DFT results

With r²SCAN, we obtain for a neutral antimony vacancy defect (4-fold site) in K2NaInSb2 (space group No. 64) (supercell of 24 atoms) (remark: doubtful) a net spin moment of the cell of 1 μB.